| Compound | Symmetry | Case | Functional | Remark | Result | experiment |
|---|---|---|---|---|---|---|
| SnCo4Fe5 | R-3m, rhombohedral | - | r2SCAN | - | shear modulus 102 GPa; Young's modulus 259 GPa | - |
| VAu5O4 | P-1, triclinic | - | r²SCAN+U | - | net magnetic moment 0.00 μB per atom | - |
| Mo3Re2C4 | P63/mmc | - | r2SCAN | - | formation energy -0.13 eV per atom | - |
| Ti2Cu2BaKS6 | Amm2, orthorhombic | double counting: fixed, bands: r2scan, kelvin: 600 | r²SCAN+DMFT at 600 K with a fixed double counting | - | magnetic ions' share of the states at the poorer edge of the gap by DMFT, taken as 0 if there is no gap or a wide band sets it 0.00 % | - |
| NiP | Pbca, orthorhombic | (111) slab, no spin | r2SCAN | - | work function 5.12 eV | - |
| pyroxene MnSrGe2O6 | - | - | r²SCAN+U | - | formation energy -2.32 eV per atom | - |
| BaFe2GeSe6 | P4212 | - | r2SCAN | - | volume 29.9 Å³ per atom | - |
| Bi3Ag5Sr | P2_1/m, monoclinic | no spin | r2SCAN | - | density 9.19 g/cm³; cohesive energy 2.77 eV/atom; states at Fermi level 0.272 per eV per atom | - |
| BeCaB4O8 | P2_1, monoclinic | - | r2SCAN | - | formation energy -2.77 eV per atom | - |
| Pd5CoGe3 | R3m, rhombohedral | double counting: fixed, bands: pbesol, kelvin: 600 | PBEsol+DMFT at 600 K with a fixed double counting | - | magnetic ions' share of the states at the poorer edge of the gap by DMFT, taken as 0 if there is no gap or a wide band sets it 0.00 % | - |
| Ti2ScSe6 | C2/m, monoclinic | - | r²SCAN+rVV10 | - | formation energy -1.36 eV per atom | - |
| Sn3Sc2Ba | P-1, triclinic | - | r2SCAN | - | formation energy -0.70 eV per atom | - |
| MgCuYO3 | P2_1/c, monoclinic | - | r2SCAN | - | net magnetic moment 0.00 μB per atom | - |
| CuGa3Cr8Se16 | P-4m2 | - | r2SCAN | - | density 5.48 g/cm³; energy above competing phases 16 meV/atom; cohesive energy 3.66 eV/atom; states at Fermi level 0.24 per eV per atom | - |
| TaCuO3 | P-1, triclinic | - | r2SCAN | - | shear modulus 19.4 GPa; Young's modulus 52.4 GPa | - |
| SnNbO3F | Pna21 | - | G0W0 with the Bethe-Salpeter equation (from r²SCAN) | estimated for the indirect exciton, with the direct one at 3.69 eV | computed optical gap by G0W0 and the Bethe-Salpeter equation 3.60 eV | - |
| antiperovskite CuMn3N | - | - | r2SCAN | - | computed band gap 0.00 eV | - |
| Ac2O3 | P-3m1, trigonal | - | r2SCAN | - | computed band gap 4.08 eV | - |
| ZnAu6Mn | P6/mmm, hexagonal | - | r2SCAN | - | volume 17.8 Å³ per atom | - |
| rhombohedral Ni3Se2 | R32, rhombohedral | - | r2SCAN | - | density 7.46 g/cm³; energy above competing phases -10 meV/atom; cohesive energy 4.09 eV/atom; states at Fermi level 0.43 per eV per atom | density = 7.287 g/cm³ (rhombohedral, X-ray density) |
| GaHfN | Pmn21 | - | r2SCAN | - | net magnetic moment 0.00 μB per atom | - |
| VSn2O6 | Pnnm, orthorhombic | - | r²SCAN+U+rVV10 | - | volume 11.2 Å³ per atom | - |
| Mn3GeP4 | Cm, monoclinic | - | r2SCAN | - | shear modulus 14 GPa; Young's modulus 39 GPa | - |
| VO2 | Cmcm, orthorhombic | - | HSE06 | - | formation energy -2.58 eV per atom | VO2 (II): formation enthalpy = -721 kJ/mol (298 K) |